First-principles data

When the reaction P=O + HF → P(F)-OH of one molecule with one P=O bond in borophosphosilicate glass with three B and two P to 14 Si (modelled as Si28B6P4O75) (at one 1.45 Å bond picked as typical, with the attacked P bonded to O at 1.45, O at 1.57, O at 1.57 and O at 1.58 Å, and the double bond's O to P at 1.45 Å, the 2nd of 2 such) is calculated with transition-state theory on r2SCAN+rVV10 (remark: not checked against measurements; the glass is a bond-switching model; no tunnelling or back reaction), the log10 of the prefactor in s⁻¹ (including the zero-point term, 900 °C) is 12.3. When the reaction Hf-O + H2 → Hf-H + H-O of one molecule with one Hf-O bond in glassy HfO$_2$ (at one 1.92 Å bond picked for a low transition state, with the attacked Hf bonded to 7 O, and the leaving O to 2 Hf at an angle of 113° to the bond) is calculated with transition-state theory on r2SCAN+rVV10 (remark: not checked against measurements; a learned potential made the glass; other bonds change too; the attacked bond doesn't fully break; a higher saddle may lie on the way; no tunnelling or back reaction), the log10 of the prefactor in s⁻¹ (including the zero-point term, 25 °C) is 13.2, the log10 of the prefactor in s⁻¹ (including the zero-point term, 400 °C) is 12.7 and the log10 of the prefactor in s⁻¹ (including the zero-point term, 900 °C) is 12.5. We ran transition-state theory on r2SCAN+rVV10 on the reaction Si-OH + H2 → Si-H + H2O of one molecule with one Si-OH bond in SiO$_2$ glass with six Si atoms per OH group (represented by Si$_{36}$O$_{75}$H$_6$) (at one 1.6 Å bond picked for a low product, with the attacked Si bonded to 4 O, and the leaving O to 1 H and 1 Si at an angle of 118° to the bond) (remark: not checked against measurements; the glass is a bond-switching model; the highest of 2 saddles; no tunnelling or back reaction) and found that its log10 of the prefactor in s⁻¹ (including the zero-point term, 25 °C) is 8.4, its log10 of the rate constant in s⁻¹ (once the molecule is beside the bond, 400 °C) is -10.1, its log10 of the rate per bond in s⁻¹ (in equilibrium with the gas at 1 bar, 400 °C) is -12.0, its log10 of the prefactor in s⁻¹ (including the zero-point term, 400 °C) is 8.5, its log10 of the rate constant in s⁻¹ (once the molecule is beside the bond, 900 °C) is -2.3 and its log10 of the rate per bond in s⁻¹ (in equilibrium with the gas at 1 bar, 900 °C) is -4.2. We ran transition-state theory on r2SCAN+rVV10 on the reaction Si-H + HCl → Si-Cl + H2 of one molecule with one Si-H bond in hydrogenated amorphous SiC with 42 atomic percent hydrogen (simulated as Si$_{40}$C$_{44}$H$_{60}$) (at one 1.49 Å bond picked for a low transition state, with the attacked Si bonded to 1 H and 3 C, and the leaving H to 1 Si) (remark: not checked against measurements; the glass is a bond-switching model; no tunnelling or back reaction) and found that its log10 of the prefactor in s⁻¹ (including the zero-point term, 900 °C) is 13.2. We ran transition-state theory on r2SCAN+rVV10 on the reaction Si-N + HF → Si-F + H-N of one molecule with one Si-N bond in glassy Hf$_2$Si$_2$O$_5$N$_2$ (at one 1.7 Å bond picked as typical, with the attacked Si bonded to 2 O and 2 N, and the leaving N to 3 Si at angles of 122° and 123° to the bond) (remark: not checked against measurements; a learned potential made the glass; other bonds change too; includes the molecule's move from another atom, where it may react more easily; the attacked bond doesn't fully break; a higher saddle may lie on the way; no tunnelling or back reaction) and found that its log10 of the prefactor in s⁻¹ (including the zero-point term, 25 °C) is 12.7, its log10 of the prefactor in s⁻¹ (including the zero-point term, 400 °C) is 12.2 and its log10 of the prefactor in s⁻¹ (including the zero-point term, 900 °C) is 12.0. We ran transition-state theory on r2SCAN+rVV10 on the reaction Si-O + H2 → Si-H + H-O of one molecule with one Si-O bond in amorphous Si2N2O (at one 1.65 Å bond picked as typical, with the attacked Si bonded to 1 O and 3 N, and the leaving O to 2 Si at an angle of 115° to the bond) (remark: not checked against measurements; a learned potential made the glass; no tunnelling or back reaction) and found that its log10 of the prefactor in s⁻¹ (including the zero-point term, 900 °C) is 12.3. When the reaction As-As + H2O → As-OH + H-As of one molecule with one As-As bond in amorphous As2Se3 (at one 2.48 Å bond picked as typical, with the attacked As bonded to 2 Se and 1 As, and the leaving As to 2 Se and 1 As at angles of 87° and 88° to the bond) is calculated with transition-state theory on r2SCAN+rVV10 (remark: not checked against measurements; a learned potential made the glass; other bonds change too; no tunnelling or back reaction), the log10 of the prefactor in s⁻¹ (including the zero-point term, 900 °C) is 12.4. We ran transition-state theory on r2SCAN+rVV10 on the reaction Si-H + H2O → Si-OH + H2 of one molecule with one Si-H bond in non-crystalline SiCN hydrogenated to 39 at.% H (cell formula Si$_{36}$N$_{22}$C$_{28}$H$_{54}$) (at one 1.49 Å bond picked as typical, with the attacked Si bonded to 1 H, 1 N and 2 C, and the leaving H to 1 Si) (remark: not checked against measurements; the glass is a bond-switching model; no tunnelling or back reaction) and found that its log10 of the prefactor in s⁻¹ (including the zero-point term, 900 °C) is 12.5. When the reaction Si-O + HBr → Si-Br + H-O of one molecule with one Si-O bond in amorphous SiO2 (at one 1.62 Å bond picked as typical, with the attacked Si bonded to 4 O, and the leaving O to 2 Si at an angle of 128° to the bond) is calculated with transition-state theory on r2SCAN+rVV10 (remark: not checked against measurements; a learned potential made the glass; rough, as the saddle's unstable mode wasn't resolved; no tunnelling or back reaction), the log10 of the prefactor in s⁻¹ (including the zero-point term, 25 °C) is 11.9, the log10 of the rate constant in s⁻¹ (once the molecule is beside the bond, 400 °C) is 5.1, the log10 of the rate per bond in s⁻¹ (in equilibrium with the gas at 1 bar, 400 °C) is -7.7, the log10 of the prefactor in s⁻¹ (including the zero-point term, 400 °C) is 12.2, the log10 of the rate constant in s⁻¹ (once the molecule is beside the bond, 900 °C) is 8.2 and the log10 of the rate per bond in s⁻¹ (in equilibrium with the gas at 1 bar, 900 °C) is -2.3. When the reaction Si-N + HF → Si-F + H-N of one molecule with one Si-N bond in amorphous SiOCN with 11% H (modelled as Si40O40N18C10H14) (at one 1.72 Å bond picked as typical, with the attacked Si bonded to 2 O and 2 N, and the leaving N to 3 Si at angles of 118° and 118° to the bond) is calculated with transition-state theory on r2SCAN+rVV10 (remark: not checked against measurements; the glass is a bond-switching model; other bonds change too; the highest of 2 saddles; rough, as the saddle's unstable mode wasn't resolved; the attacked bond doesn't fully break; no tunnelling or back reaction), the log10 of the prefactor in s⁻¹ (including the zero-point term, 900 °C) is 11.8. When the reaction Si-O + H2 → Si-H + H-O of one molecule with one Si-O bond in carbon-doped oxide (SiCOH) with two CH3 for every three Si (amorphous Si$_{27}$C$_{18}$O$_{45}$H$_{54}$ model) (at one 1.63 Å bond picked for a low product, with the attacked Si bonded to 3 O and 1 C, and the leaving O to 2 Si at an angle of 140° to the bond) is calculated with transition-state theory on r2SCAN+rVV10 (remark: not checked against measurements; the glass is a bond-switching model; no tunnelling or back reaction), the log10 of the prefactor in s⁻¹ (including the zero-point term, 25 °C) is 9.3, the log10 of the rate constant in s⁻¹ (once the molecule is beside the bond, 400 °C) is -9.9, the log10 of the rate per bond in s⁻¹ (in equilibrium with the gas at 1 bar, 400 °C) is -12.2, the log10 of the prefactor in s⁻¹ (including the zero-point term, 400 °C) is 9.2, the log10 of the rate constant in s⁻¹ (once the molecule is beside the bond, 900 °C) is -1.9 and the log10 of the rate per bond in s⁻¹ (in equilibrium with the gas at 1 bar, 900 °C) is -4.2. We ran transition-state theory on r2SCAN+rVV10 on the reaction P=O + H2O → P(OH)-OH of one molecule with one P=O bond in phosphosilicate glass (P/Si molar ratio 0.125, simulated as Si$_{32}$P$_4$O$_{74}$) (at one 1.46 Å bond picked as typical, with the attacked P bonded to 4 O, and the double bond's O to 1 P) (remark: not checked against measurements; the glass is a bond-switching model; no tunnelling or back reaction) and found that its log10 of the prefactor in s⁻¹ (including the zero-point term, 900 °C) is 12.4. When the reaction Si-O + HCl → Si-Cl + H-O of one molecule with one Si-O bond in CH$_2$-bridged OSG (SiCOH) with CH$_2$ at 25% of the bridging sites (modeled as Si$_{32}$C$_{16}$O$_{48}$H$_{32}$) (at one 1.63 Å bond picked for a low transition state, with the attacked Si bonded to 2 O and 2 C, and the leaving O to 2 Si at an angle of 134° to the bond) is calculated with transition-state theory on r2SCAN+rVV10 (remark: not checked against measurements; the glass is a bond-switching model; the attacked bond doesn't fully break; no tunnelling or back reaction), the log10 of the prefactor in s⁻¹ (including the zero-point term, 25 °C) is 10.9, the log10 of the rate constant in s⁻¹ (once the molecule is beside the bond, 400 °C) is 1.6, the log10 of the rate per bond in s⁻¹ (in equilibrium with the gas at 1 bar, 400 °C) is -1.7, the log10 of the prefactor in s⁻¹ (including the zero-point term, 400 °C) is 11.5, the log10 of the rate constant in s⁻¹ (once the molecule is beside the bond, 900 °C) is 6.0 and the log10 of the rate per bond in s⁻¹ (in equilibrium with the gas at 1 bar, 900 °C) is 1.5. We ran transition-state theory on r2SCAN+rVV10 on the reaction Si-O + H2O → Si-OH + H-O of one molecule with one Si-O bond in BSG (Si$_{30}$B$_8$O$_{72}$, B:Si = 4:15) (at one 1.63 Å bond picked as typical, with the attacked Si bonded to 4 O, and the leaving O to 2 Si at an angle of 140° to the bond) (remark: not checked against measurements; the glass is a bond-switching model; no tunnelling or back reaction) and found that its log10 of the prefactor in s⁻¹ (including the zero-point term, 25 °C) is 12.2, its log10 of the rate constant in s⁻¹ (once the molecule is beside the bond, 400 °C) is -1.8, its log10 of the rate per bond in s⁻¹ (in equilibrium with the gas at 1 bar, 400 °C) is -4.8, its log10 of the prefactor in s⁻¹ (including the zero-point term, 400 °C) is 11.3, its log10 of the rate constant in s⁻¹ (once the molecule is beside the bond, 900 °C) is 3.5 and its log10 of the rate per bond in s⁻¹ (in equilibrium with the gas at 1 bar, 900 °C) is -0.6. When the reaction Si-O + H2O → Si-OH + H-O of one molecule with one Si-O bond in amorphous Si$_{44}$O$_{66}$ (SiOₓ, x = 1.5) (at one 1.6 Å bond picked as typical, with the attacked Si bonded to 4 O, and the leaving O to 2 Si at an angle of 156° to the bond) is calculated with transition-state theory on r2SCAN+rVV10 (remark: not checked against measurements; the glass is a bond-switching model; the attacked bond doesn't fully break; a higher saddle may lie on the way; no tunnelling or back reaction), the log10 of the prefactor in s⁻¹ (including the zero-point term, 25 °C) is 14.8, the log10 of the rate constant in s⁻¹ (once the molecule is beside the bond, 400 °C) is 4.1, the log10 of the rate per bond in s⁻¹ (in equilibrium with the gas at 1 bar, 400 °C) is -5.0, the log10 of the prefactor in s⁻¹ (including the zero-point term, 400 °C) is 13.8, the log10 of the rate constant in s⁻¹ (once the molecule is beside the bond, 900 °C) is 8.0 and the log10 of the rate per bond in s⁻¹ (in equilibrium with the gas at 1 bar, 900 °C) is -0.7. We ran transition-state theory on r2SCAN+rVV10 on the reaction Si-O + H2O → Si-OH + H-O of one molecule with one Si-O bond in glassy Zn$_2$SiO$_4$ (at one 1.62 Å bond picked for a low transition state, with the attacked Si bonded to 4 O, and the leaving O to 1 Si and 2 Zn at angles of 95° and 142° to the bond) (remark: not checked against measurements; a learned potential made the glass; other bonds change too; includes the molecule's move from another atom, where it may react more easily; rough, as the saddle's unstable mode wasn't resolved; the attacked bond doesn't fully break; no tunnelling or back reaction) and found that its log10 of the prefactor in s⁻¹ (including the zero-point term, 25 °C) is 13.0, its log10 of the prefactor in s⁻¹ (including the zero-point term, 400 °C) is 12.9 and its log10 of the prefactor in s⁻¹ (including the zero-point term, 900 °C) is 12.9. We ran transition-state theory on r2SCAN+rVV10 on the reaction Si-C + NH3 → Si-NH2 + H-C of one molecule with one Si-C bond in amorphous silicon oxycarbide with 9% C and no H (modelled as Si42C10O64) (at one 1.94 Å bond picked for a low transition state, with the attacked Si bonded to 3 O and 1 C, and the leaving C to 4 Si at angles of 106°, 110° and 114° to the bond) (remark: not checked against measurements; the glass is a bond-switching model; no tunnelling or back reaction) and found that its log10 of the prefactor in s⁻¹ (including the zero-point term, 25 °C) is 13.8, its log10 of the rate constant in s⁻¹ (once the molecule is beside the bond, 400 °C) is 5.6, its log10 of the rate per bond in s⁻¹ (in equilibrium with the gas at 1 bar, 400 °C) is 2.4, its log10 of the prefactor in s⁻¹ (including the zero-point term, 400 °C) is 12.9, its log10 of the rate constant in s⁻¹ (once the molecule is beside the bond, 900 °C) is 8.4 and its log10 of the rate per bond in s⁻¹ (in equilibrium with the gas at 1 bar, 900 °C) is 3.3. We ran transition-state theory on r2SCAN+rVV10 on the reaction Si-O + H2O → Si-OH + H-O of one molecule with one Si-O bond in organosilicate glass (SiCOH) with CH3/Si = 1/3 (Si$_{30}$C$_{10}$O$_{55}$H$_{30}$ model) (at one 1.63 Å bond picked for a low product, with the attacked Si bonded to 3 O and 1 C, and the leaving O to 2 Si at an angle of 151° to the bond) (remark: not checked against measurements; the glass is a bond-switching model; no tunnelling or back reaction) and found that its log10 of the prefactor in s⁻¹ (including the zero-point term, 900 °C) is 13.1. When the reaction Al-O + H2O → Al-OH + H-O of one molecule with one Al-O bond in amorphous Al2SiO5 (at one 1.81 Å bond picked as typical, with the attacked Al bonded to 4 O, and the leaving O to 3 Al at angles of 110° and 115° to the bond) is calculated with transition-state theory on r2SCAN+rVV10 (remark: not checked against measurements; a learned potential made the glass; other bonds change too; includes the molecule's move from another atom, where it may react more easily; the attacked bond doesn't fully break; no tunnelling or back reaction), the log10 of the prefactor in s⁻¹ (including the zero-point term, 25 °C) is 13.9, the log10 of the prefactor in s⁻¹ (including the zero-point term, 400 °C) is 13.3 and the log10 of the prefactor in s⁻¹ (including the zero-point term, 900 °C) is 13.2. We ran transition-state theory on r2SCAN+rVV10 on the reaction Si-Si + H2O → Si-OH + H-Si of one molecule with one Si-Si bond in silicon-rich hydrogenated amorphous silicon nitride (SiN:H) with 13% H (modelled as Si52N56H16) (at one 2.58 Å bond picked as typical, with the attacked Si bonded to 3 N and 1 Si, and the leaving Si to 3 N and 1 Si at angles of 100°, 117° and 123° to the bond) (remark: not checked against measurements; the glass is a bond-switching model; other bonds change too; the highest of 2 saddles; no tunnelling or back reaction) and found that its log10 of the prefactor in s⁻¹ (including the zero-point term, 25 °C) is 15.5, its log10 of the rate constant in s⁻¹ (once the molecule is beside the bond, 400 °C) is 3.7, its log10 of the rate per bond in s⁻¹ (in equilibrium with the gas at 1 bar, 400 °C) is -7.0, its log10 of the prefactor in s⁻¹ (including the zero-point term, 400 °C) is 14.3, its log10 of the rate constant in s⁻¹ (once the molecule is beside the bond, 900 °C) is 7.9 and its log10 of the rate per bond in s⁻¹ (in equilibrium with the gas at 1 bar, 900 °C) is -1.9. When the reaction Si-Si + HF → Si-F + H-Si of one molecule with one Si-Si bond in amorphous SiOₓ with x = 1.75 (modelled as Si40O70) (at one 2.32 Å bond picked as typical, with the attacked Si bonded to 3 O and 1 Si, and the leaving Si to 3 O and 1 Si at angles of 104°, 114° and 115° to the bond) is calculated with transition-state theory on r2SCAN+rVV10 (remark: not checked against measurements; the glass is a bond-switching model; other bonds change too; no tunnelling or back reaction), the log10 of the prefactor in s⁻¹ (including the zero-point term, 900 °C) is 12.4. We ran transition-state theory on r2SCAN+rVV10 on the reaction Si-H + CH3OH → Si-OCH3 + H2 of one molecule with one Si-H bond in hydrogenated silicon nitride glass (SiN:H, H atomic fraction 20%) represented by Si$_{44}$N$_{62}$H$_{26}$ (at one 1.47 Å bond picked as typical, with the attacked Si bonded to H at 1.47, N at 1.70, N at 1.73 and N at 1.78 Å, and the leaving H to 1 Si) (remark: not checked against measurements; the glass is a bond-switching model; no tunnelling or back reaction) and found that its log10 of the prefactor in s⁻¹ (including the zero-point term, 25 °C) is 14.4, its log10 of the rate constant in s⁻¹ (once the molecule is beside the bond, 400 °C) is 1.6, its log10 of the rate per bond in s⁻¹ (in equilibrium with the gas at 1 bar, 400 °C) is -11.7, its log10 of the prefactor in s⁻¹ (including the zero-point term, 400 °C) is 13.2, its log10 of the rate constant in s⁻¹ (once the molecule is beside the bond, 900 °C) is 6.2 and its log10 of the rate per bond in s⁻¹ (in equilibrium with the gas at 1 bar, 900 °C) is -5.3. We ran transition-state theory on r2SCAN+rVV10 on the reaction Al-O + H2S → Al-SH + H-O of one molecule with one Al-O bond in glassy Al$_2$O$_3$ (at one 1.77 Å bond picked for a low transition state, with the attacked Al bonded to 4 O, and the leaving O to 3 Al at angles of 91° and 138° to the bond) (remark: not checked against measurements; a learned potential made the glass; other bonds change too; the attacked bond doesn't fully break; no tunnelling or back reaction) and found that its log10 of the prefactor in s⁻¹ (including the zero-point term, 25 °C) is 14.4, its log10 of the prefactor in s⁻¹ (including the zero-point term, 400 °C) is 13.6 and its log10 of the prefactor in s⁻¹ (including the zero-point term, 900 °C) is 13.4. When the reaction Nb-O + H2O → Nb-OH + H-O of one molecule with one Nb-O bond in glassy Nb$_2$O$_5$ (at one 2.05 Å bond picked as typical, with the attacked Nb bonded to 7 O, and the leaving O to 2 Nb at an angle of 110° to the bond) is calculated with transition-state theory on r2SCAN+rVV10 (remark: not checked against measurements; a learned potential made the glass; other bonds change too; includes the molecule's move from another atom, where it may react more easily; the attacked bond doesn't fully break; no tunnelling or back reaction), the log10 of the prefactor in s⁻¹ (including the zero-point term, 25 °C) is 14.3, the log10 of the prefactor in s⁻¹ (including the zero-point term, 400 °C) is 13.3 and the log10 of the prefactor in s⁻¹ (including the zero-point term, 900 °C) is 13.0.